We ran PBEsol ΔSCF on r2SCAN+rVV10 geometries on a Br atom (in Br3Hf; bonded to Hf, and to Hf of the surface; one of 2 alike) of reacted HfBr4 (split into Br3Hf (on Hf and O) and Br (on Hf)) on surface-hydroxylated m-HfO2(-111) (2.3 OH_t and 2.3 OH_br per nm²) (coverage 0.76 per nm²) (remark: not checked against measurements; other products may be lower) and found that its EB(Br 3d5/2) − EB(Br 3d5/2, Br bonded to Hf in HfBr4 gas) is -1.97 eV. We ran r2SCAN on r2SCAN+rVV10 geometries on a free-standing (11-20) film of 6 cation layers cut from α (corundum, R-3c) Al2O3 (indexed on a 4.8 × 4.8 × 13.0 Å cell, with 2 H2O taken up on each face per 36 Å² cell) (remark: the same calculation in r2SCAN+rVV10 missed its lab check) and found that its surface energy (mean of both faces, relative to the crystal and free H2O at 0 K) is 0.46 J/m² and its ΔE per adsorbed H2O with respect to the clean film (negative when adsorption is favored) is -2.035 eV. We ran HSE06 (relaxed in HSE06) on O interstitial in 1:3:6 (In:Ga:Zn) amorphous In-Ga-Zn oxide (at a site where it rests at charge 0 as a peroxide ion, with O bonded to Ga at 1.93 Å, Ga at 1.95 Å, and O bonded to Zn at 1.97 Å, Zn at 2.05 Å) (remark: a learned potential made the glass; not checked against measurements, and a related check on crystals missed; one site in one model) and found that its (0/2−) charge transition level above the VBM is 1.68 eV. We ran ωB97M-V//ωB97X-D3(BJ) on the gas-phase dissociation ZrF4(NH3)⁺ (in loosely held pieces) → ZrF4 + NH3⁺ (remark: not checked against measurements) and found that its fragmentation energy at 0 K is 0.65 eV. When the etch step (*O)3Si(OH) + HF(g) + H2O(g) → (*O)3SiF + H2O(g) + H2O(g) (HF replacing OH, with H2O as the proton's relay) on amorphous SiO2 with 1.4 free OH per nm² (at the Si that starts bonded to O at 1.62, O at 1.64, O at 1.64 and O at 1.66 Å, whose 1.62 Å bond breaks, 1.45 nm² cell) is calculated with r2SCAN+rVV10 (remark: one patch of a glass that a learned potential made; one site of one small amorphous model; other bonds change too; the surface is metastable, as it has a lower form), the change in zero-point energy from the separated reactants to the transition state is 0.18 eV and the ZPE(separated products) − ZPE(separated reactants) is 0.03 eV. We ran HSE06 on r2SCAN geometries on a Ga atom (bonded to 4 O; 3.68 Å from the defect) at an O vacancy holding one H (charge +1; as H on metal; the missing O was bonded to 2 In, 1 Ga and 1 Zn; nearest metals Ga at 1.6 Å, Zn at 2.0 Å, In at 2.2 Å, In at 2.6 Å and Zn at 3.3 Å) in a-InGaZnO4 obtained at a quenching rate of 3 K ps⁻¹ (remark: such values missed their lab check; a learned potential made the glass) and found that its ⁷¹Ga QCC (C_Q) is -18.9 MHz. When vacancy-compensated N-doped tetragonal ZrO2 (P42/nmc), with N on 6.25% of anion sites and vacancies on 3.12% of O sites (stress-free, Zr32O58N4 cell) is calculated with HSE06 hybrid DFT (remark: not checked against measurements), the shortest lattice parameter of the pseudocubic cell is 5.075 angstrom, the intermediate pseudo-cubic cell parameter is 5.087 angstrom and the max(apc, bpc, cpc) is 5.159 angstrom. We ran HSE06 hybrid DFT on wurtzite-type Al0.83Sc0.17N with charge-balanced vacancy concentrations of 2.08% on the cation sublattice and 2.08% on the N sublattice (stress-free, one quasi-random Al39Sc8N47 cell) (remark: the same calculation in r2SCAN+rVV10 missed its lab check) and found that its piezoelectric coupling coefficient kt^2 is 14.9 %. We ran HISS on a regular Al-O bond near the interface of Al2O3 on Al0.25Ga0.75N(0001) (1.6 Å into the amorphous Al2O3 from interface 1, the Ga face, (0001), of Al0.25Ga0.75N against Al2O3, total charge 0, reaction: among the atoms of Al-O + HF, a step that breaks O-Al, Al-F, O-H and Al-F and forms O-H, O-Al, Al-F and Al-F) (remark: one path at one site in one model; a more direct path may be much lower; not checked against measurements) and found that its ETS relative to neutral site + HF(g) is 1.48 eV. When the initial uptake of (cyclopentadienyl)tris(dimethylamido)hafnium after the inhibitor acetylacetone (enol) (100 Pa; a layer with a one-molecule gap in each cell wherever it stays) on pristine Cu(111) compared to a-HfO2 with a surface OH density of 6.7 per nm² (precursor at 10 Pa) is calculated with transition-state theory on r2SCAN+rVV10 (no better than guessing on published processes) (remark: this method missed its lab check on sticking probabilities; first steps on ideal surfaces, not a film's selectivity; one patch of a glass that a learned potential made; the limits are for a further step that takes 1 s or no time; this approach missed its lab check on selectivity; uptake on Cu(111) is rough; uptake on HfO2 is rough), the minimum log10 ratio of the uptake rate on Cu(111) to that on HfO2 at 150 °C is -0.6, the minimum log10 ratio of the uptake rate on Cu(111) to that on HfO2 at 250 °C is -2.9, the minimum log10 ratio of the uptake rate on Cu(111) to that on HfO2 at 350 °C is -4.4, the upper bound on log10 of the uptake-rate ratio, Cu(111) to HfO2, at 150 °C is 11.3, the upper bound on log10 of the uptake-rate ratio, Cu(111) to HfO2, at 250 °C is 9.0 and the upper bound on log10 of the uptake-rate ratio, Cu(111) to HfO2, at 350 °C is 7.4. We ran r2SCAN meta-GGA on ruthenium substituting for zirconium in monoclinic ZrO2 (net spin 2 μB at charge +2 and 3 μB at charge +1) (remark: the spin is unsure; the host itself traps this carrier about as well; this method missed its lab check) and found that its (2+/+) charge transition level above the VBM is 0.17 eV and its (2+/+) charge transition level below the CBM is 3.99 eV. When a copper–vacancy defect pair (Cu(Zn)–V(Zn)) in wurtzite ZnO (space group P63mc, hexagonal) (charge -1, spin 1, about Cs symmetry, nucleus: Zn with 4 O at 1.95 to 2.02 Å, 3.26 Å from the atom with the most spin, mean of 2 alike) is calculated with HSE06 hybrid DFT (remark: the isotropic part lacks core polarization), the ⁶⁷Zn HFC tensor eigenvalue of least magnitude is -1.81 MHz, the middle ⁶⁷Zn A-tensor principal value (ordered by magnitude) is -2.59 MHz and the ⁶⁷Zn principal hyperfine coupling constant (largest in magnitude) is -2.90 MHz. When an O atom (bonded to 1 In and 3 Zn; 3.16 Å from the defect) at an O vacancy (charge 0; the missing O was bonded to 1 In and 3 Zn; nearest metals Zn at 1.4 Å, Zn at 1.8 Å, In at 2.0 Å, Zn at 2.5 Å and Zn at 3.1 Å) in a-In-Zn-O (cation ratio In:Zn = 1:3) is calculated with LAK on r2SCAN geometries (remark: such values missed their lab check; a learned potential made the glass; the structure isn't a minimum in HSE06), the ¹⁷O quadrupolar coupling constant C_Q is 2.61 MHz. When a Si dangling bond (backed by three O) near the interface of SiO2 on Si(001) under 1.5% biaxial compression (3.3 Å into the amorphous SiO2 from interface 2) is calculated with HSE06 hybrid DFT (remark: one site in one model), the spin-only total magnetic moment of the supercell, charge state -1 is 0.00 μ_B, the nearest-neighbour distance of the Si atom (Si–O), q = -1 is 1.66 angstrom and the q_IAO(Si), charge state -1 is 1.27 e. When the aqueous equilibrium [MnCl3(H2O)2]⁻ + Cl⁻ ⇌ [MnCl4]²⁻ + 2 H2O is calculated with PBE0-D3(BJ)/SMD//B3LYP-D4 with 12 explicit outer waters (remark: the same calculation in ωB97M-V/SMD missed its lab check; the method's mean absolute error on like measurements is 2.2 log units), the log10 K_assoc at T = 25 °C is -2.6. When the S + Ga system (two neutral atoms in free space) (lowest electronic state found, spin-unrestricted) is calculated with scalar-relativistic r2SCAN, the net number of unpaired spins at a separation of 1.8 Å is 1 and the net number of unpaired spins at a separation of 2 Å is 1. When the gas-phase abstraction Ru(C6H6)(chd) + H → Ru(cyclo[CH2CHCHCHCHCH])(C6H6) + H2 (chd: 1,3-cyclohexadiene) is calculated with transition-state theory with Eckart tunneling on ωB97M-V//ωB97X-D3(BJ) (remark: not checked against measurements), the log₁₀ of the rate coefficient in cm³ molecule⁻¹ s⁻¹ at 100 °C in the high-pressure limit is -13.2, the log₁₀ of the rate coefficient in cm³ molecule⁻¹ s⁻¹ at 200 °C in the high-pressure limit is -12.8, the log₁₀ of the rate coefficient in cm³ molecule⁻¹ s⁻¹ at 300 °C in the high-pressure limit is -12.5 and the log₁₀ of the rate coefficient in cm³ molecule⁻¹ s⁻¹ at 400 °C in the high-pressure limit is -12.2. We ran r2SCAN+rVV10//rev-vdW-DF2 on the sublimation Ga2(NEt2)2H4(s) → Ga2(NEt2)2H4(g) (molecular crystal, space group P21/c, 2 formula units per primitive cell, hypothetical packing copied from the Al analogue) (remark: the same calculation in rev-vdW-DF2 missed its lab check on differences between like compounds) and found that its static-lattice sublimation energy is 90.5 kJ mol⁻¹ and its ΔH_sub(298 K) estimated as ΔE_static − 2RT is 85.5 kJ mol⁻¹. We ran r2SCAN+rVV10 on a fully strained (unrelaxed in-plane) epitaxial Cu layer on Au(110) (2 monolayers) (remark: two layers have merged into one denser, buckled layer) and found that its work function is 4.67 eV, its nearest-neighbour distance between first-layer atoms and substrate Au atoms is 2.62 angstrom, its first-layer Bader charge per atom is 0.11 e, its surface-layer spin moment per atom, magnitude, from Hirshfeld analysis is 0.00 μ_B and its d-band center of the top layer relative to the Fermi level is -2.23 eV. We ran r2SCAN meta-GGA on an arsenic–oxygen defect pair (As(Si)–O(i)) in Si-I (charge +1) (remark: such values missed their lab check; one k-point can split like atoms by about 0.3 eV; the frozen core may make Si's shifts 10 to 20% too large) and found that its initial-state Si 2p core-level binding energy shift relative to the pristine crystal for an atom 3.6 Å from the defect center (higher value of 2 inequivalent site types at that distance) is 0.72 eV, its initial-state Si 2p core-level binding-energy shift relative to the perfect crystal, averaged over 2 atoms 3.8 Å from the defect center is 0.05 eV, its initial-state Si 2p core-level binding-energy shift relative to the perfect crystal, averaged over 2 atoms 4.5 Å from the defect center is 0.32 eV, its Si 2p XPS binding energy shift from the pristine host (initial-state approximation, one atom 4.7 Å away from the defect center) is 0.06 eV, its Si 2p XPS binding energy shift from the pristine host (initial-state approximation, one atom 4.8 Å away from the defect center) is 0.34 eV and its Si 2p XPS binding energy shift from the pristine host (initial-state approximation, one atom 5.2 Å away from the defect center) is 0.25 eV. We ran r2SCAN+rVV10 on CH3F on the bare copper (111) surface (coverage 1.14 per nm², intact) and found that its length of the shortest adsorbate-to-surface F-Cu bond is 2.46 angstrom, its largest change in C-F bond length on adsorption is 0.018 angstrom and its largest change in C-H bond length on adsorption is -0.002 angstrom. We ran ωB97X-D3(BJ) on the transition state for the gas-phase ligand-exchange reaction GaF3 + Si2H6 → GaHF2 + SiH3SiH2F (singlet path) and found that its magnitude of the imaginary wavenumber is 252 cm⁻¹, its d(Ga–Si) of the additional bond between the reactants is 2.76 angstrom, its Mayer bond index of the additional Ga–Si bond joining the two reactants is 0.19 and its net Hirshfeld charge on the first reactant moiety is -0.12 e. We ran DFT (PBEsol) on antipolar orthorhombic (Pbca) Hf0.5Zr0.5O2 with Gd on 6.25% of the cation sites and compensating vacancies on 1.56% of the O sites (clamped to the polar phase's (111) plane at +2% biaxial strain, in its own lowest orientation, one quasi-random Hf15Zr15Gd2O63 cell) (remark: not checked against measurements) and found that its energy difference from the polar Pca2_1 film, E − E_film(Pca2_1) is -7.2 meV per formula unit. We ran r2SCAN+rVV10//rev-vdW-DF2 on H loss from CH2CHC* to give CHCHC* and H* on the Si-terminated (210) facet of TiSi (axis convention b < c < a) (remark: the same calculation in rev-vdW-DF2 missed its lab check) and found that its ETS − EIS, with the adsorbed reactant as initial state is 0.90 eV. When Lu-Nb co-doped m-ZrO2 (P21/c), 12.5 cat% Lu and 12.5 cat% Nb (stress-free, one quasi-random Zr24Lu4Nb4O64 cell) is calculated with DFT (PBEsol) (remark: not checked against measurements), the ε∞ (mean) is 5.43. We ran ωB97M-V//r2SCAN+rVV10 on the reaction Mg(NH2)* + Cl* → Mg vacancy + MgCl(NH2)(g) at a top Mg atom (originally bonded to 5 Cl) on MgCl2(10-14) surface (1.56 nm² cell) (remark: not checked against measurements) and found that its desorption energy (E_des) of the etch product is 3.89 eV. When a Si atom (bonded to 4 Si at 2.32 to 2.37 Å; 3.2 Å from the defect's centre; 7.9 Å into the Si from the interface) at interstitial H (charge +1; 8.3 Å into the Si from the interface) in a stack of Si3N4/Si(001) interface is calculated with HSE06 ΔSCF (remark: atoms' shifts narrowly missed their lab check; one small model of the interface; the frozen core made Si's shifts 12% too large in test molecules), the ΔBE(Si 2p) vs. the interior mean of defect-free Si is 0.41 eV. When gaseous Al2(C7H16NO2)2(Me)4 (C7H16NO2 has SMILES COCCNCC(C)(C)[O-]) (from the crystal with space group P-1, 2 formula units per primitive cell) is calculated with rev-vdW-DF2, the dipole moment μ is 0.09 D, the mean Al-O bond length is 1.917 angstrom, the mean Al-C bond length is 2.000 angstrom and the mean Al-N bond length is 2.227 angstrom. When an interstitial fluorine atom in Mo (space group Im-3m, cubic) (most stable site, F next to 4 Mo) is calculated with r2SCAN meta-GGA, the partial charge on fluorine from Bader analysis is -0.82 e and the QTAIM atomic basin volume of F is 7.3 Å^3. When tungsten at a substitutional site in Ge-I (neutral, 2 unpaired electrons, 1e20 defects/cm³) is calculated with HSE06 (partly with r2SCAN force constants) + T-matrix and Boltzmann transport (remark: the same calculation in r2SCAN missed its lab check; leaves out scattering by the defect's spin or reorientation; from a small supercell, whose images affect the defect strongly), the average inverse phonon lifetime due to defects at 0.5 THz is 0.064 ns⁻¹, the average inverse phonon lifetime due to defects at 1 THz is 1.4 ns⁻¹, the average inverse phonon lifetime due to defects at 1.5 THz is 17 ns⁻¹, the average inverse phonon lifetime due to defects at 2 THz is 140 ns⁻¹, the average inverse phonon lifetime due to defects at 3 THz is 65 ns⁻¹ and the average inverse phonon lifetime due to defects at 4 THz is 18 ns⁻¹. When the gas-phase reaction W(CO)5(NMe3) → W(CO)4(NMe3) + CO is calculated with PBE0-D3(BJ), the reactant W-C distance to the leaving group is 2.034 angstrom, the total Wiberg-Mayer bond order to the leaving ligand is 0.87, the compliance-based force constant of the bond that breaks is 246 N/m, the Bader charge of the leaving ligand in the reactant is -0.32 e and the unrelaxed electronic dissociation energy is 222 kJ mol⁻¹. When SiF3I(a) → SiF3(a) + I(a) on the Si-terminated (10-12) face of TaSi2 is calculated with harmonic transition-state theory on optB88-vdW//rev-vdW-DF2 (remark: the same calculation in rev-vdW-DF2 missed its lab check on barriers), the log10 k_fwd (s⁻¹) at 200 °C is 9.5, the log10 k_fwd (s⁻¹) at 300 °C is 10.0, the log10 k_fwd (s⁻¹) at 400 °C is 10.4 and the reactive sticking coefficient at 300 °C (log10) is -2.7.